First-principles data

When PbCdSSe (P6$_{3}$mc) ([0001] axis strained uniaxially by -1.5%) is calculated with DFT-HSE06, the calculated minimum direct band gap is 1.933 eV.
We ran vdW-DF-cx on VHfSSe3 (P3m1) (spins ferromagnetic) and found that its density of states within about 0.4 eV of the Fermi energy is 0.424 states/eV per atom, its spin polarisation near the Fermi level is 61.74 % and its largest local spin magnetic moment μ$_{spin}$ is 1.292 μ_B.